Simulation summary

## Mg_5 cluster on β-Si3N4(10-10) with 4.5 NH2 and 4.5 NH groups per nm², lowest form found, unreacted with the surface
r2SCAN+rVV10 results
remark: this method missed its lab check
binding energy per atom against isolated adatoms (positive if bound): 0.54 eV
energy per atom relative to the bulk metal: 0.92 eV
binding energy per atom against free atoms (positive if bound): 0.90 eV
energy to split into adsorbed clusters of 3 and 2 atoms: 1.28 eV